* GaAs, Pt on the Ga site, Δμ at the growth limit of lowest defect ΔH_f: r2SCAN with HSE06 band edges (remark: further charges may be stable) formation energy E_f of the defect with charge 0 for a Fermi level at the top of the valence band 2.27 eV, formation energy E_f of the defect with charge -1 for a Fermi level at the top of the valence band 3.00 eV, formation energy E_f of the defect with charge -2 for a Fermi level at the top of the valence band 4.18 eV, formation energy E_f of the defect with charge -3 for a Fermi level at the top of the valence band 6.02 eV
* Ge64O (#215): r²SCAN minimum Ge–O interatomic distance 2.16 Å, Ge–Ge nearest-neighbor distance 2.44 Å